Formula & System & Method & Remark & E$_a$ relative to separately adsorbed reactants [eV] \\
\hline
reaction Ru(PhEt)(chd)* + O* → Ru(cyclo[C(CH2CH2)CHCHCHCHCH])(chd)* + OH* on Ru(10-15) precovered with 5.9 O per nm² & 1.69 nm² cell, PhEt: ethylbenzene, chd: 1,3-cyclohexadiene & rev-vdW-DF2 & this method missed its lab check on clean surfaces' barriers; a bond is so stretched that an adsorbate may be little more than its pieces; the layer rearranges into a higher form than its reference, and a lower one may exist; the barrier may be far too high, as the path may not begin at the reactant's lowest pose; the search may have missed a lower arrangement of the layer & 2.33 \\